DFT results

At the HSE06 level, ordered MgSi$_{0.5}$Ge$_{0.5}$As$_{2}$ (space group I$\bar{4}$, no. 82) (remark: doubtful: it includes the strain energy of another functional's geometry) shows a ΔH$_{mix}$ relative to MgSiAs$_{2}$ (I$\bar{4}$2d) and MgGeAs$_{2}$ (I$\bar{4}$2d) of -0.383 meV/atom.